DFT results

formula & symmetry & case & functional & remark & Q (V_Nb mechanism, equilibrium, Nb-rich, from the most stable site) [eV] & Q (V_Nb mechanism, equilibrium, N-rich, from the most stable site) [eV] \\
\hline
trigonal Nb$_2$N & No. 162 & V dissolved, element-rich limits at μ$_i$ = μ$_i$(pure element) or where a vacancy formation energy reaches zero, other compounds neglected & PBEsol on r²SCAN geometries & the same calculation in r2SCAN missed its lab check & 6.09 & 4.48 \\